Relaxed structures from a DFT study of an O vacancy near the interface of HfO2/SiO2 on Si(001) (model 2)

They can include metastable forms and reference structures, such as a clean host or a free molecule. Learned potentials proposed many of the starting structures, and made any amorphous part.

A periodic cell (H4Hf33O129Si122, charge +2), relaxed in r2SCAN:
288
Lattice="10.8885 0 0 0 10.8885 0 -0.2638 -0.329 39.0348" pbc="T T T"
O 2.753 8.044 0.229
O 7.953 7.983 0.173
O 2.651 2.564 0.349
Si 7.351 1.626 0.633
Si 1.653 6.888 0.615
Si 9.027 9.168 0.558
Si 8.974 3.432 0.716
Si 6.844 6.883 0.681
Si 3.844 9.179 0.728
Si 1.564 1.42 0.777
Si 3.719 3.701 0.829
Si 10.779 8.021 1.737
Si 5.462 2.52 1.848
Si 8.032 5.236 1.9
Si 10.764 2.537 1.976
Si 2.677 10.713 2.04
Si 8.094 10.757 2.032
Si 2.608 5.308 2.092
Si 5.369 8.033 2.075
Si 9.464 6.634 3.196
Si 4.096 1.2 3.307
Si 6.697 3.915 3.313
Si 1.223 9.333 3.264
Si 9.515 1.143 3.39
Si 1.198 3.942 3.361
Si 4.029 6.63 3.402
Si 6.702 9.434 3.392
Si 2.668 2.572 4.63
Si 8.118 8.004 4.619
Si 8.098 2.553 4.655
Si 5.373 5.251 4.721
Si 10.759 5.319 4.686
Si 2.611 8.008 4.659
Si 10.847 10.676 4.722
Si 5.356 10.755 4.757
Si 1.334 1.191 6.012
Si 9.429 3.925 6.035
Si 6.756 6.644 6.009
Si 1.274 6.65 6.031
Si 9.455 9.337 6.049
Si 3.97 9.362 6.043
Si 6.749 1.224 6.058
Si 3.996 3.912 6.059
Si -0.051 2.557 7.351
Si 5.39 2.575 7.411
Si 2.636 5.295 7.391
Si 8.086 5.29 7.394
Si 5.366 7.992 7.362
Si 10.825 7.996 7.407
Si 2.648 10.731 7.412
Si 8.096 10.726 7.391
Si 4.032 1.198 8.738
Si 9.473 1.209 8.728
Si 1.287 3.92 8.736
Si 9.461 6.633 8.745
Si 6.729 9.345 8.728
Si 6.743 3.947 8.78
Si 4.006 6.652 8.755
Si 1.283 9.368 8.77
Si 2.679 2.572 10.07
Si 8.158 2.599 10.11
Si 5.365 5.3 10.125
Si 10.802 5.266 10.097
Si 2.659 8.023 10.135
Si 8.105 7.995 10.089
Si 5.383 10.714 10.076
Si 10.779 10.711 10.103
Si 1.285 1.209 11.368
Si 6.786 1.183 11.375
Si 1.25 6.633 11.441
Si 4.029 3.907 11.47
Si 9.497 3.953 11.55
Si 6.762 6.65 11.465
Si 9.423 9.347 11.493
Si 4.041 9.397 11.488
Si 5.466 2.509 12.743
Si 2.607 -0.101 12.755
Si 0.049 2.55 12.819
Si 2.622 5.286 12.775
Si 10.768 7.958 12.845
Si 5.469 8.061 12.822
Si 8.069 10.756 12.822
Si 8.066 5.303 12.901
Si 4.062 6.649 14.024
Si 9.523 1.191 14.109
Si 3.99 1.273 14.079
Si 1.283 9.372 14.092
Si 6.748 3.824 14.223
Si 1.392 3.894 14.255
Si 9.362 6.698 14.33
Si 6.698 9.495 14.299
Si 4.993 4.94 15.287
Si 2.879 8.179 15.295
Si 3.432 3.158 15.397
Si 10.53 4.952 15.39
Si 10.675 10.548 15.441
Si 8.392 2.662 15.519
Si 4.912 10.554 15.508
Si 8.314 8.469 15.662
O 9.435 3.857 15.913
O 3.91 9.309 15.901
O 9.544 9.488 16.033
H 0.428 0.291 16.63
O 2.23 7.362 16.555
H 5.279 5.298 16.709
O 0.317 5.424 16.79
O 8.066 1.895 16.941
O 5.124 0.399 16.976
O 3.898 2.762 16.966
O 7.62 8.303 17.189
Si 1.228 6.524 17.456
Si 4.699 1.694 17.859
O 0.189 7.606 18.102
Si 7.642 1.456 18.428
O 2.097 5.661 18.539
O 7.673 10.699 18.544
O 6.113 2.026 18.642
Si 7.625 9.097 18.586
O 3.576 1.488 19.058
O 3.966 7.388 19.071
O 4.137 9.944 19.366
Si 10.468 7.945 19.524
O 8.888 8.485 19.502
O 6.37 8.569 19.527
O 8.682 2.028 19.556
Si 3.091 6.161 19.678
Si 4.78 8.551 19.821
Si 3.646 0.356 20.163
O 4.159 5.112 20.255
O 10.129 6.576 20.377
O 0.614 8.827 20.355
O 10.54 3.721 20.675
O 6.738 5.853 20.684
Si 9.684 2.326 20.808
O 2.092 6.581 20.92
O 2.289 -0.082 20.985
O 10.738 1.053 21.005
O 4.65 0.775 21.348
Si 5.418 5.135 21.263
Hf 8.275 6.902 21.297
O 4.28 8.401 21.397
O 5.611 3.608 21.721
Hf 2.022 8.469 21.718
Hf 0.197 5.287 21.807
O 7.067 10.671 21.822
Si 1.06 0.541 21.934
O 8.82 2.351 22.203
O 9.131 8.864 22.247
O 6.856 8.061 22.431
Si 5.665 0.347 22.475
O 9.141 5.701 22.507
Si 7.683 9.457 22.692
O 5.078 5.825 22.787
O 0.814 10.014 22.772
O 1.586 1.665 22.937
O 0.639 7.34 22.907
O 2.048 5.003 23.213
O -0.153 3.94 23.265
Hf 5.03 7.888 23.411
O 5.922 1.574 23.511
O 5.253 10.04 23.537
Hf 5.344 3.668 23.641
O 3.043 8.005 23.574
Hf 9.01 3.228 23.934
Hf 10.424 8.774 23.857
Hf 1.519 3.224 24.177
O 7.167 4.024 24.274
O 7.78 9.904 24.256
O 3.613 3.011 24.417
Hf 2.048 6.501 24.59
O 8.921 7.591 24.794
O 10.649 2.357 25.248
O 6.006 7.575 25.244
Hf 6.426 0.463 25.285
O 8.119 1.851 25.294
O 0.626 5.22 25.443
O 10.525 10.153 25.369
O 0.617 7.77 25.46
O 9.047 4.447 25.889
O 5.247 4.591 25.899
Hf 9.947 6.293 26.022
O 3.453 6.471 25.97
O 5.671 2.115 26.143
O 1.915 3.331 26.225
Hf 7.761 8.654 26.159
Hf 9.628 0.862 26.326
Hf 7.113 3.667 26.408
O 5.343 10.171 26.395
Hf 3.86 3.07 26.494
O 7.951 10.595 26.655
Hf 5.286 6.559 26.844
Hf 0.608 9.199 27.032
Hf 0.091 3.69 27.07
O 9.469 8.005 27.238
O 2.528 9.276 27.227
O 3.254 1.29 27.353
O 6.895 5.278 27.577
O 9.623 2.314 27.742
O 6.861 7.785 27.698
O -0.042 0.021 27.875
O 10.435 5.544 27.863
Hf 4.149 10.359 28.003
O 7.096 2.785 28.318
O 3.793 3.875 28.474
O 4.47 7.887 28.492
O 0.713 7.92 28.62
O 0.977 2.812 28.651
O 6.045 10.077 29.122
Hf 2.84 2.169 29.252
Hf 9.816 7.071 29.26
Hf 2.563 7.956 29.329
O 4.492 1.02 29.415
Hf 10.45 1.312 29.501
Hf 7.056 4.46 29.533
O 8.52 0.669 29.609
Hf 6.497 1.253 29.611
Hf 6.396 8.196 29.637
O 2.815 9.909 29.661
O 8.685 5.515 29.857
O 5.758 6.014 29.886
O 8.463 8.458 29.917
O 2.766 6.166 30.317
O 5.593 3.155 30.374
Hf 4.14 4.773 30.426
O 1.535 1.211 30.498
O 10.49 10.488 30.83
O -0.18 6.387 30.914
O 2.812 3.333 31.026
O 10.397 2.748 31.117
O 1.728 8.253 31.202
O 7.829 3.701 31.334
Hf 8.488 10.278 31.277
Hf 1.68 10.232 31.398
O 6.99 1.015 31.532
Hf 9.623 4.69 31.59
O 6.748 9.05 31.604
Hf 1.254 2.681 32.133
Hf 1.481 6.498 32.236
O 5.093 4.749 32.28
O 3.395 10.249 32.313
Hf 6.21 2.8 32.414
O 0.699 4.564 32.485
O 5.264 7.456 32.775
O 4.691 1.601 32.872
O 1.18 0.702 33.012
Si 6.213 8.722 33.133
O 3.142 6.073 33.248
O 8.83 10.335 33.221
O 8.938 5.34 33.289
Si 4.741 6.008 33.307
Si 4.263 0.145 33.409
O 0.55 7.497 33.598
O 5.475 10.015 33.78
O 7.462 8.37 34.109
O 6.567 3.296 34.258
O 1.563 2.626 34.406
Si 1.737 0.939 34.54
O 5.568 5.739 34.637
Si 8.556 9.509 34.607
O 3.251 0.433 34.681
Si 9.212 5.133 34.875
O 10.176 3.813 34.992
Si 0.032 7.617 35.123
O 9.957 8.917 35.18
Si 6.382 4.499 35.315
O 9.986 6.369 35.527
Si 0.772 3.579 35.576
O 0.811 0.385 35.707
O 7.867 4.96 35.733
O 1.604 4.917 35.76
O 7.883 10.341 35.822
O 1.336 7.531 36.098
O 5.478 4.181 36.595
Si 1.938 6.163 36.777
O 0.707 2.663 36.89
O 3.559 6.161 36.897
O 9.503 1.056 37.033
Si 0.212 1.116 37.052
Si 8.336 -0.047 37.303
Si 4.667 5.177 37.598
O 7.113 0.667 38.102
O 1.145 5.875 38.161
O 9.001 9.629 38.162
O 0.807 0.448 38.373
H 9.095 3.477 38.361
O 5.756 6.062 38.384
O 3.857 4.149 38.502
H 4.204 9.445 38.55

A periodic cell (H4Hf33O129Si122, charge +2), relaxed in r2SCAN:
288
Lattice="10.8885 0 0 0 10.8885 0 -0.2638 -0.329 39.0348" pbc="T T T"
O 7.918 8.003 0.174
O 2.701 8.088 0.249
O 2.626 2.594 0.348
Si 1.601 6.93 0.629
Si 8.987 9.189 0.569
Si 7.318 1.648 0.659
Si 8.942 3.451 0.737
Si 6.806 6.9 0.672
Si 3.807 9.209 0.742
Si 1.537 1.458 0.792
Si 3.704 3.735 0.797
Si 10.734 8.047 1.761
Si 5.425 2.546 1.855
Si 7.993 5.257 1.907
Si 10.734 2.558 1.995
Si 8.057 10.771 2.048
Si 2.582 5.331 2.071
Si 5.334 8.047 2.075
Si 2.642 10.741 2.053
Si 9.427 6.647 3.21
Si 4.065 1.219 3.317
Si 6.665 3.93 3.323
Si 1.19 9.353 3.278
Si 9.486 1.153 3.402
Si 1.18 3.962 3.361
Si 3.995 6.64 3.402
Si 6.668 9.44 3.401
Si 2.635 2.583 4.641
Si 8.08 8.009 4.634
Si 8.063 2.559 4.664
Si 5.335 5.259 4.729
Si 10.73 5.326 4.691
Si 2.577 8.014 4.665
Si 10.811 10.684 4.739
Si 5.32 10.762 4.764
Si 1.302 1.196 6.024
Si 9.4 3.926 6.041
Si 6.72 6.645 6.022
Si 1.241 6.653 6.04
Si 6.716 1.224 6.067
Si 3.963 3.915 6.071
Si 9.42 9.337 6.063
Si 3.936 9.364 6.052
Si 5.354 2.57 7.422
Si 10.801 2.554 7.363
Si 2.598 5.292 7.403
Si 8.051 5.284 7.403
Si 5.328 7.989 7.375
Si 10.788 7.99 7.419
Si 2.611 10.727 7.423
Si 8.057 10.721 7.404
Si 9.437 1.199 8.739
Si 1.252 3.911 8.749
Si 6.694 9.335 8.743
Si 3.998 1.188 8.751
Si 6.71 3.936 8.79
Si 3.971 6.643 8.767
Si 9.425 6.622 8.758
Si 1.249 9.357 8.78
Si 2.641 2.557 10.083
Si 8.119 2.582 10.123
Si 5.327 5.284 10.134
Si 10.763 5.251 10.112
Si 2.621 8.008 10.148
Si 8.064 7.976 10.106
Si 5.344 10.699 10.093
Si 10.74 10.692 10.111
Si 1.249 1.183 11.374
Si 6.75 1.163 11.391
Si 3.995 3.89 11.483
Si 1.216 6.614 11.454
Si 6.72 6.625 11.483
Si 9.388 9.325 11.506
Si 4.005 9.376 11.506
Si 9.459 3.931 11.563
Si 0.008 2.515 12.823
Si 5.427 2.486 12.759
Si 2.584 5.261 12.789
Si 5.425 8.031 12.843
Si 8.028 10.725 12.836
Si 2.565 10.762 12.77
Si 8.022 5.27 12.919
Si 10.732 7.932 12.858
Si 3.953 1.242 14.09
Si 9.486 1.155 14.119
Si 4.018 6.618 14.054
Si 1.246 9.342 14.111
Si 1.356 3.85 14.255
Si 6.711 3.787 14.251
Si 9.326 6.663 14.338
Si 6.666 9.455 14.316
Si 4.953 4.904 15.31
Si 2.837 8.152 15.329
Si 3.395 3.119 15.421
Si 10.489 4.902 15.38
Si 8.36 2.61 15.546
Si 4.882 10.52 15.511
Si 10.634 10.514 15.457
Si 8.284 8.421 15.682
O 9.396 3.816 15.93
O 3.874 9.283 15.922
O 9.506 9.452 16.052
H 0.384 0.26 16.646
O 2.176 7.362 16.607
H 5.236 5.263 16.733
O 0.31 5.365 16.763
O 5.112 0.381 16.963
O 8.067 1.819 16.967
O 3.857 2.727 16.994
O 7.603 8.217 17.207
Si 1.177 6.474 17.463
Si 4.68 1.656 17.869
O 0.085 7.493 18.123
Si 7.604 1.361 18.439
O 2.028 5.58 18.545
O 7.54 10.607 18.546
O 6.099 1.996 18.645
Si 7.575 9.003 18.611
O 3.577 1.403 19.069
O 3.818 7.341 19.099
O 4.254 9.881 19.378
Si 10.396 7.882 19.546
O 6.34 8.367 19.531
O 8.887 8.528 19.517
O 8.676 1.861 19.585
Si 3.067 6.021 19.668
Si 4.745 8.437 19.837
Si 3.702 0.27 20.174
O 4.231 5.034 20.153
O 9.975 6.496 20.384
O 0.674 8.574 20.388
O 10.583 3.568 20.559
O 6.815 5.585 20.657
Si 9.745 2.157 20.777
O 2.337 10.672 20.936
O -0.096 0.888 20.983
O 2.07 6.242 20.995
Si 5.424 4.996 21.244
O 4.696 0.724 21.35
Hf 8.22 6.662 21.435
O 4.216 8.237 21.401
Hf 0.192 5.173 21.587
O 5.425 3.496 21.812
Hf 2.032 8.225 21.802
O 7.1 10.554 21.795
Si 1.135 0.377 21.905
O 9.005 2.305 22.224
O 9.191 8.733 22.286
O 6.898 7.949 22.404
Si 5.702 0.253 22.478
O 9.117 5.32 22.53
O 5.174 5.81 22.701
Si 7.738 9.353 22.662
O 0.911 9.836 22.746
O 1.66 1.512 22.896
O 0.639 7.131 22.919
O 0.28 4.047 23.2
Hf 5.069 7.84 23.433
O 5.201 9.882 23.411
O 6.019 1.427 23.541
Hf 5.15 3.768 23.726
O 3.076 7.776 23.691
Hf 9.162 3.424 23.813
O 2.941 4.756 23.909
Hf 10.511 8.633 23.888
Hf 1.757 3.022 24.207
O 7.115 3.941 24.201
O 7.744 9.796 24.226
O 3.799 2.476 24.544
O 8.959 7.527 24.803
Hf 2.288 6.343 24.953
O -0.107 2.374 25.134
O 8.245 1.902 25.208
O 6.029 7.431 25.228
Hf 6.571 0.489 25.29
O 10.676 10.123 25.301
O 0.683 7.718 25.537
O 0.725 5.219 25.614
O 9.178 4.437 25.715
O 5.287 4.428 25.979
Hf 9.98 6.287 26.11
Hf 7.711 8.616 26.12
Hf 9.757 0.857 26.199
O 2.027 3.222 26.224
Hf 7.275 3.595 26.3
O 5.489 10.059 26.328
O 5.857 1.959 26.416
O 3.518 6.444 26.455
O 8.111 10.563 26.543
Hf 3.939 2.799 26.584
Hf 5.472 6.322 26.939
Hf 0.739 9.233 27.027
Hf 0.199 3.676 27.05
O 9.406 7.996 27.242
O 7.293 5.322 27.345
O 2.675 9.162 27.308
O 3.235 1.079 27.376
O 9.677 2.328 27.61
O 6.754 7.823 27.719
O -0.011 0.043 27.821
O 10.333 5.482 27.95
Hf 4.342 10.301 27.971
O 7.258 2.946 28.31
O 3.667 3.583 28.479
O 1.045 2.718 28.599
O 0.7 8.001 28.616
O 6.413 10.314 28.91
O 5.37 5.784 29.043
O 4.536 8.492 29.118
Hf 9.76 7.219 29.242
Hf 2.818 1.859 29.327
O 4.622 0.94 29.409
Hf 10.461 1.39 29.445
Hf 7.021 4.611 29.4
Hf 2.555 8.163 29.412
Hf 6.588 1.442 29.545
O 8.557 0.848 29.617
Hf 6.535 8.548 29.616
O 2.478 10.25 29.604
O 8.596 8.738 29.943
O 8.353 5.971 30.001
Hf 3.968 4.721 30.202
O 2.716 6.255 30.226
O 5.59 3.246 30.253
O 1.376 1.342 30.628
O -0.192 6.441 30.831
O 10.455 10.608 30.85
O 10.352 2.931 31.034
O 2.774 3.305 31.02
O 7.814 3.824 31.17
O 1.733 8.371 31.24
Hf 8.501 10.491 31.319
O 7.007 1.195 31.508
Hf 9.547 4.841 31.535
Hf 1.568 10.348 31.463
O 6.754 9.282 31.583
O 5.157 5.017 31.947
Hf 1.166 2.798 32.138
Hf 1.454 6.557 32.188
O 3.368 10.488 32.221
Hf 6.199 2.957 32.293
O 0.623 4.685 32.493
O 5.226 7.656 32.636
O 4.692 1.785 32.829
O 1.084 0.813 33.063
O 3.151 6.135 33.117
Si 4.75 6.163 33.085
Si 6.172 8.899 33.083
Si 4.235 0.335 33.35
O 8.884 5.395 33.265
O 8.808 10.504 33.269
O 0.547 7.568 33.573
O 5.423 10.177 33.733
O 6.551 3.463 34.134
O 7.412 8.506 34.054
O 1.503 2.74 34.435
O 5.555 5.872 34.426
O 3.232 0.597 34.632
Si 1.701 1.062 34.558
Si 8.52 9.611 34.604
Si 9.154 5.22 34.857
O 10.101 3.897 35.025
Si 0.002 7.697 35.089
O 9.928 8.999 35.137
Si 6.32 4.657 35.191
O 9.94 6.459 35.484
Si 0.7 3.668 35.605
O 0.826 0.468 35.743
O 7.786 5.102 35.69
O 1.538 5.004 35.777
O 7.836 10.376 35.853
O 1.283 7.614 36.097
O 5.372 4.336 36.437
Si 1.872 6.249 36.791
O 0.636 2.744 36.917
O 3.489 6.246 36.94
O 9.473 1.086 37.037
Si 0.181 1.183 37.072
Si 8.308 -0.013 37.326
Si 4.616 5.233 37.561
O 7.086 0.697 38.128
O 1.069 5.949 38.168
O 8.974 9.66 38.18
O 0.766 0.5 38.389
H 9.059 3.488 38.38
O 3.869 4.137 38.448
O 5.729 6.071 38.371
H 4.166 9.472 38.562

A periodic cell (H4Hf33O129Si122, charge +2), relaxed in r2SCAN:
288
Lattice="10.8885 0 0 0 10.8885 0 -0.2638 -0.329 39.0348" pbc="T T T"
O 7.951 8.002 0.18
O 2.748 8.071 0.251
O 2.651 2.58 0.365
Si 7.352 1.653 0.649
Si 1.646 6.917 0.64
Si 9.021 9.189 0.566
Si 8.978 3.455 0.731
Si 6.841 6.903 0.687
Si 3.843 9.204 0.743
Si 1.563 1.444 0.811
Si 3.713 3.726 0.84
Si 10.775 8.05 1.754
Si 5.462 2.548 1.856
Si 8.033 5.259 1.908
Si 10.765 2.564 1.999
Si 8.094 10.779 2.041
Si 2.606 5.331 2.107
Si 5.371 8.055 2.084
Si 2.682 10.736 2.062
Si 9.465 6.657 3.207
Si 4.103 1.225 3.32
Si 6.701 3.937 3.322
Si 1.225 9.355 3.279
Si 9.516 1.162 3.403
Si 1.201 3.966 3.38
Si 4.033 6.651 3.411
Si 6.705 9.454 3.401
Si 2.674 2.594 4.643
Si 8.121 8.025 4.629
Si 8.101 2.573 4.664
Si 5.378 5.273 4.73
Si 10.761 5.343 4.699
Si 2.616 8.027 4.668
Si 10.85 10.698 4.735
Si 5.362 10.777 4.767
Si 1.34 1.211 6.022
Si 9.434 3.944 6.042
Si 1.281 6.67 6.04
Si 6.762 6.664 6.018
Si 6.756 1.243 6.067
Si 4.004 3.932 6.068
Si 3.976 9.382 6.05
Si 9.46 9.355 6.058
Si -0.044 2.577 7.358
Si 5.398 2.595 7.418
Si 2.643 5.314 7.399
Si 8.093 5.308 7.401
Si 5.373 8.012 7.369
Si 10.833 8.016 7.414
Si 2.655 10.749 7.419
Si 8.103 10.745 7.399
Si 4.042 1.214 8.742
Si 9.482 1.226 8.734
Si 1.296 3.937 8.742
Si 9.472 6.649 8.748
Si 6.738 9.363 8.733
Si 6.752 3.965 8.785
Si 4.015 6.67 8.761
Si 1.292 9.386 8.777
Si 2.688 2.587 10.072
Si 8.168 2.617 10.114
Si 5.375 5.317 10.129
Si 10.812 5.283 10.101
Si 2.669 8.04 10.139
Si 8.118 8.012 10.089
Si 5.392 10.731 10.08
Si 10.79 10.729 10.109
Si 1.298 1.224 11.373
Si 6.797 1.2 11.376
Si 1.264 6.648 11.443
Si 4.039 3.921 11.471
Si 6.778 6.666 11.462
Si 4.052 9.413 11.491
Si 9.435 9.361 11.495
Si 9.51 3.967 11.552
Si 5.475 2.524 12.745
Si 2.619 -0.087 12.761
Si 0.065 2.566 12.822
Si 2.635 5.298 12.776
Si 10.784 7.972 12.844
Si 5.488 8.077 12.814
Si 8.082 10.772 12.82
Si 8.078 5.316 12.899
Si 4.088 6.657 14.011
Si 9.54 1.203 14.105
Si 4.003 1.287 14.084
Si 1.299 9.382 14.098
Si 6.76 3.839 14.22
Si 1.408 3.907 14.262
Si 9.382 6.705 14.323
Si 6.711 9.511 14.293
Si 5.007 4.951 15.29
Si 2.905 8.181 15.281
Si 3.446 3.168 15.409
Si 10.545 4.961 15.397
Si 10.688 10.559 15.441
Si 8.404 2.674 15.508
Si 4.924 10.565 15.51
Si 8.333 8.473 15.637
O 9.445 3.867 15.913
O 3.927 9.314 15.899
O 9.554 9.497 16.026
O 2.275 7.328 16.526
H 0.434 0.301 16.634
H 5.296 5.316 16.71
O 0.327 5.426 16.801
O 8.064 1.9 16.921
O 5.125 0.409 16.977
O 3.9 2.768 16.981
O 7.635 8.287 17.157
Si 1.265 6.52 17.444
Si 4.706 1.7 17.871
O 0.25 7.638 18.067
Si 7.653 1.448 18.406
O 2.129 5.662 18.533
Si 7.652 9.089 18.547
O 7.692 10.689 18.505
O 6.129 2.021 18.641
O 4.008 7.387 19.035
O 3.598 1.503 19.089
O 4.188 9.975 19.343
O 8.705 1.998 19.529
Si 10.506 7.939 19.487
O 8.917 8.469 19.458
O 6.403 8.564 19.492
Si 3.133 6.165 19.664
Si 4.81 8.566 19.768
Si 3.69 0.362 20.185
O 4.193 5.102 20.239
O 10.172 6.556 20.31
O 0.615 8.839 20.34
O 10.535 3.676 20.674
O 6.76 5.834 20.657
Si 9.705 2.266 20.786
O -0.101 1.013 20.945
O 2.149 6.614 20.901
O 2.335 -0.118 21.004
Si 5.457 5.088 21.242
Hf 8.298 6.923 21.208
O 4.301 8.433 21.341
O 4.681 0.785 21.381
O 5.655 3.584 21.746
Hf 2.036 8.488 21.689
Hf 0.159 5.24 21.797
O 7.092 -0.175 21.863
Si 1.075 0.513 21.921
O 8.857 2.232 22.183
O 9.159 8.859 22.207
O 6.877 8.089 22.338
O 9.167 5.755 22.433
Si 5.693 0.387 22.526
Si 7.718 9.462 22.671
O 5.105 5.807 22.764
O 0.807 10.002 22.775
O 1.593 1.652 22.91
O 0.662 7.327 22.897
O 2.014 4.958 23.148
O 10.694 3.909 23.299
Hf 5.045 7.856 23.267
O 3.057 8.032 23.524
O 5.928 1.58 23.612
O 5.275 10.075 23.578
Hf 5.393 3.703 23.695
Hf 10.408 8.729 23.847
Hf 9.028 3.04 23.956
Hf 1.525 3.187 24.172
O 7.266 3.962 24.25
O 7.856 9.836 24.249
O 3.625 3.017 24.423
Hf 2.015 6.483 24.483
O 8.956 7.459 24.747
O 5.958 7.849 25.085
O 10.638 2.172 25.231
Hf 6.319 0.337 25.356
O 8.043 1.731 25.358
O 10.51 10.053 25.411
O 0.711 5.168 25.459
O 0.621 7.715 25.468
O 9.182 4.295 25.81
O 3.487 6.584 25.809
O 5.36 4.311 25.878
Hf 9.957 6.177 26.023
Hf 7.781 8.504 26.085
O 1.91 3.185 26.223
Hf 9.56 0.743 26.355
O 5.584 1.813 26.386
Hf 7.193 3.644 26.449
Hf 3.907 3.017 26.509
O 5.041 9.977 26.464
Hf 4.628 7.958 26.672
O 7.843 10.432 26.654
Hf 0.092 3.594 27.034
Hf 0.683 9.146 27.023
O 2.677 9.047 27.138
O 9.433 7.877 27.229
O 3.177 1.266 27.511
O 7.486 5.19 27.609
O 6.58 7.84 27.573
O 9.6 2.234 27.724
O -0.045 -0.061 27.896
O 10.446 5.456 27.88
O 7.038 2.77 28.344
Hf 4.078 10.488 28.308
O 3.752 3.88 28.484
O 0.713 7.906 28.622
O 0.905 2.815 28.696
O 4.389 8.199 28.786
O 6.047 10.186 29.132
Hf 9.812 7.015 29.232
Hf 2.773 2.261 29.306
Hf 10.424 1.322 29.519
Hf 7.114 4.526 29.482
Hf 2.469 7.975 29.517
O 8.491 0.718 29.638
Hf 6.428 8.205 29.592
O 2.536 10.002 29.603
O 4.412 1.081 29.661
Hf 6.468 1.318 29.66
O 5.786 6.07 29.824
O 8.455 8.47 29.817
O 8.629 5.648 30.056
O 5.601 3.237 30.377
Hf 4.19 4.812 30.391
O 2.803 6.22 30.443
O 1.491 1.282 30.579
O -0.093 6.349 30.875
O 10.44 10.524 30.86
O 2.779 3.44 31.06
O 10.396 2.792 31.155
O 7.852 3.69 31.322
O 1.701 8.319 31.334
Hf 8.435 10.328 31.3
Hf 1.58 10.315 31.474
O 6.984 1.052 31.581
O 6.753 9.048 31.582
Hf 9.608 4.714 31.65
Hf 1.246 2.734 32.182
O 3.381 10.383 32.226
O 5.082 4.826 32.278
Hf 1.473 6.485 32.315
Hf 6.221 2.882 32.419
O 0.667 4.593 32.593
O 5.206 7.516 32.778
O 4.685 1.699 32.878
O 1.124 0.739 33.077
Si 6.184 8.761 33.114
O 8.804 10.362 33.236
Si 4.723 6.061 33.33
Si 4.256 0.227 33.358
O 8.909 5.348 33.352
O 3.124 6.107 33.355
O 0.485 7.488 33.632
O 5.457 10.08 33.713
O 7.416 8.411 34.113
O 6.567 3.357 34.267
O 1.562 2.655 34.463
O 3.251 0.46 34.649
Si 1.737 0.972 34.585
O 5.595 5.806 34.636
Si 8.519 9.536 34.62
Si 9.19 5.147 34.939
O 10.157 3.831 35.061
Si -0.012 7.636 35.16
O 9.916 8.939 35.198
Si 6.367 4.55 35.331
Si 0.76 3.604 35.629
O 9.952 6.391 35.593
O 0.845 0.398 35.766
O 1.584 4.947 35.799
O 7.846 4.977 35.8
O 7.851 10.371 35.836
O 1.304 7.566 36.122
O 5.425 4.223 36.581
Si 1.916 6.203 36.803
O 0.703 2.681 36.939
O 3.537 6.211 36.923
O 9.502 1.068 37.034
Si 0.21 1.133 37.091
Si 8.326 -0.023 37.313
Si 4.642 5.213 37.608
O 7.111 0.697 38.117
O 1.126 5.909 38.188
O 8.989 9.649 38.167
O 0.783 0.462 38.419
H 9.102 3.494 38.376
O 5.749 6.079 38.393
O 3.836 4.181 38.512
H 4.198 9.468 38.562
